Computed values

amorphous In-Ga mixed oxide with a molar In-to-Ga ratio of 1:5, Ga atom (bonded to 4 O; 3.88 Å from the defect) at an O vacancy (charge +2; the missing O was bonded to 3 Ga; nearest metals Ga at 2.1 Å, Ga at 2.3 Å, Ga at 2.7 Å, Ga at 2.7 Å and Ga at 3.8 Å) by r²SCAN (remark: such values missed their lab check; a learned potential made the glass) → C_Q(⁷¹Ga) 17.8 MHz, quadrupolar asymmetry parameter η$_{Q}$ 0.61